Calculated properties

Formula; Symmetry; Case; Method; Remark; Result
cubic Ba2Cl3F; Pn-3m; -; PBE0@PBE; -; computed band-gap energy 7.78 eV
RuO2; P42/mnm; -1.5% biaxial strain in the (001) plane; r2SCAN meta-GGA; -; "DOS near E_F (about ±0.2 eV) 0.450 states/eV per atom; energy difference ΔE with respect to the unstrained lattice 6.683 meV/atom; ⟨σ_∥⟩ (tension positive) -7.139 GPa"
tetragonal AlScN2; P4/mmm; +1.2% [110] uniaxial strain; DFT (PBEsol); -; electron effective mass 0.21 m_e
L12 SnPt3; Pm-3m; -; PET-OMAD-S (machine-learned potential); without LO-TO splitting; highest phonon wavenumber at q = 0 (without LO–TO splitting) 171 cm-1